r2SCAN+rVV10 with PBEsol's Born charges and ε∞ predicts that BaTiO$_3$ perovskite with combined Bi_Ba and K_Ba substitution (1 and 1 per 8 f.u.) (lowest arrangement found, stress-free, space group Cm, pseudocubic axes a ≤ b ≤ c, single domain at 0 K and fixed strain) (remark: this method missed its lab check; a very soft mode makes the permittivity uncertain along one axis; functionals give different space groups; the cell is polar, so this may be a frozen ferroelectric's response) has a mean static permittivity of 336, a static permittivity along a of 494, a static permittivity along b of 494 and a static permittivity along c of 20.1.